the reaction SiF4* → SiF3* + F* on Si-terminated Mo3Si(110) precovered with 14.8 F per nm², 1.35 nm² cell | r2SCAN+rVV10//rev-vdW-DF2 (remark: the same calculation in rev-vdW-DF2 missed its lab check on clean surfaces' barriers; the surface itself rearranges; the layer rearranges into a lower form than its reference; the layer has a lower arrangement that the search missed; the barrier may be too high, as the path starts above the reactants' lowest state; counts from the reactant's rearranged layer; the top may be too high, as its layer is in a higher form than the reactant's; may include a further rebuilding of the surface) | activation energy from the adsorbed reactant: 2.43 eV
N2O adsorbed on bare hexagonal La2O3(0001), coverage 0.83 per nm², intact | r2SCAN+rVV10 | sum of the net atomic Bader charges over the adsorbate: -0.02 e | change in vacuum level on adsorption: -0.10 eV
interstitial hydrogen near the interface of SiO<sub>2</sub> with Si<sub>0.5</sub>Ge<sub>0.5</sub>(001) pseudomorphically strained to Si, 8.6 Å deep in Si<sub>0.5</sub>Ge<sub>0.5</sub> (interface 1), coordination 1 Ge + 1 Si in charge state +1, 1 Si in charge state -1 | TASK (remark: one site in one model; includes a wider rearrangement of the stack; the same calculation in HSE06 missed its lab check) | defect effective U parameter centered on charge state 0: -0.44 eV
a-SiO<sub>2</sub> terminated by OH at an areal density of 4.1 nm⁻², band of the umbrella of CH3 bonded to C (mixed with the wag of CH2 bonded to C and N; 2 modes per cell) at the reacting site before the step (O)2Hf(NEtMe)2* + H2O → (O)2Hf(NEtMe)(OH)* + HNEtMe (earlier: Hf(NEtMe)4 binds at O-H and loses NEtMe as HNEtMe, then the grafted group loses NEtMe as HNEtMe to another O-H), lateral cell size 1.5 nm² | GGA-PBEsol (remark: not checked against measurements; one small patch, and a learned potential made the glass; rough, from few k-points) | sum of the two in-plane components of the infrared intensity per cell: 65 km/mol
ferroelectric orthorhombic hafnium dioxide, substitutional Sr impurity at the Hf site complexed with a substitutional N impurity at the O site (Sr<sub>Hf</sub>–N<sub>O</sub>), charge 0, spin 1/2, on the O site with 3 Hf at a mean 2.10 Å, about C1 symmetry, nucleus: Sr with 7 O at 2.34 to 2.92 Å and 1 N at 2.71 Å, part of the defect, 2.71 Å from the atom with the most spin | DD-PBE0 on HSE06 geometries (remark: the electron may be partly the host's own; the isotropic part lacks core polarization) | strontium-87 Fermi-contact hyperfine coupling: 0.41 MHz | b(⁸⁷Sr) (hyperfine convention A∥ = a + 2b): -0.34 MHz
wurtzite GaN with In on 16.7% of the cation sites, (0001) film at +1% biaxial strain, one quasi-random Ga40In8N48 cell, lowest unconstrained path found for polarization reversal in 48 formula units | HSE06 on r2SCAN+rVV10 geometries (remark: not checked against measurements) | polarisation switching barrier: 105.9 meV per formula unit
HfZrO<sub>4</sub> (HZO) in Pc, substitutional Y impurity at the Hf site complexed with a substitutional C impurity at the O site (Y<sub>Hf</sub>–C<sub>O</sub>), polar orthorhombic phase, Hf and Zr in alternate (001) planes, charge 0, spin 1/2, on the O site with 2 Hf and 2 Zr at a mean 2.19 Å, about C1 symmetry, nucleus: Zr with 7 O at 1.99 to 2.28 Å, 4.54 Å from the atom with the most spin | DD-PBE0 on HSE06 geometries (remark: this charge is never the stable one; the isotropic part is numerically unsure by about 3 MHz; the isotropic part lacks core polarization) | isotropic ⁹¹Zr HFCC: -5.80 MHz
Dy2O3 in Ia-3, Ru on Dy's site, on the 8a site with 6 O neighbours at a mean 2.28 Å | r2SCAN with HSE06 band edges (remark: not converged with the cell's size; less sure for a partly filled d or f shell; a charge may not be stable; the carriers may be the host's own; the host's gap may be too narrow) | (+3/+2) level relative to the valence band maximum: 0.26 eV | (+3/+2) level's depth below the conduction band minimum: 5.19 eV
bare Pt(111) substrate, ordered monolayer of the carboxylic acid C12H24O2 (R-COOH → RCOO* + ½ H2, R = undecyl), 1-molecule cell, 5 molecules/nm² | rev-vdW-DF2 (remark: this kind of calculation missed its lab check; such tilts were far too large) | θ<sub>tilt</sub> of the chains (vs surface normal): 33 °
gas-phase dissociative electron attachment e⁻ + Mg(iPr)2 → Mg(iPr) + iPr⁻ | ωB97M-V//ωB97X-D3(BJ) (remark: not checked against measurements) | thermochemical threshold at 0 K: 2.39 eV
EtOH adsorbed on bare β-Si3N4(10-10), coverage 0.76 per nm², intact | r2SCAN+rVV10 (remark: a bond of the surface opens) | adsorption-induced deformation energy of the surface: 0.41 eV | distortion energy of the adsorbate, E<sub>dist</sub>,ads: 0.17 eV | interaction energy of the deformed adsorbate and surface: -2.67 eV | adsorption energy contribution from nonlocal vdW correlation: -0.23 eV
the aqueous conversion of [Fe(C6H4O2)2(H2O)]²⁻ (square pyramidal, quintet, ligand bound by 4 phenolic O) to [Fe(C6H4O2)2]²⁻ (tetrahedral, quintet, ligand bound by 4 phenolic O), balanced by liquid water; ligand, in any protonation state: catecholate | ωB97M-V/SMD//B3LYP-D4 with 12 explicit outer waters and a learned potential's vibrations (remark: not checked against measurements; unsure by about 10 kJ/mol) | standard Gibbs energy change (ΔG°, 25 °C): 15.0 kJ mol⁻¹
gas-phase abstraction (η6-ethylbenzene)(η4-1,3-butadiene)ruthenium + NH<sub>2</sub> → Ru(cyclo[C(CHCH<sub>3</sub>)CHCHCHCHCH])(CH<sub>2</sub>CHCHCH<sub>2</sub>) + NH<sub>3</sub>, PhEt: ethylbenzene | ωB97X-D3(BJ) | reaction entropy change ΔS at 298 K and a pressure of 1 bar: 3.9 J/(mol K) | zero-point energy difference (products minus reactants): 3.0 kJ mol⁻¹
a C dangling bond (backed by three C) near the interface of SiO2 on diamond(111), 0.7 Å into the diamond from interface 1, total charge 0, reaction: C• + H2 → C-H + H | r2SCAN meta-GGA (remark: one path at one site in one model; not checked against measurements) | E<sub>IS</sub> − E(DB⁰) − E(H<sub>2</sub>, gas): 0.01 eV | transition-state energy, E<sub>TS</sub>, with the bare neutral dangling bond and H<sub>2</sub> in the gas phase as the energy zero: 0.55 eV | E<sub>FS</sub> − E(DB⁰) − E(H<sub>2</sub>, gas): 0.10 eV | energy of the separated products relative to the separated reactants: 0.20 eV
reaction Al(C2H5)(Cp)* → Al(Cp)* + C2H5* on Al/Rh-terminated RhAl(110) | harmonic transition-state theory on rev-vdW-DF2 (remark: this method missed its lab check on barriers; an adsorbate's ring lies on the surface, and has nearly left its metal) | log10(k<sub>1</sub>/s⁻¹), forward step, T = 200 °C: 1.9 | log10(k<sub>1</sub>/s⁻¹), forward step, T = 300 °C: 4.0 | log10(k<sub>1</sub>/s⁻¹), forward step, T = 400 °C: 5.5
SiH<sub>2</sub>I<sub>2</sub> adsorbed on Si-terminated RhSi(011) (MnP type, axes b < a < c) carrying 15.2 preadsorbed F per nm², simulation cell of 1.58 nm² in the surface plane | rev-vdW-DF2 (remark: this method missed its lab check on clean surfaces; the surface itself rearranges; the layer rearranges into a lower form than its reference; an adsorbed state may be short-lived; it may split as it lands; the layer has a lower arrangement that the search missed; may include a further rebuilding of the surface; the layer is metastable; it binds differently on the clean surface) | ΔE<sub>ads</sub> relative to the clean surface (positive = weaker adsorption): 0.37 eV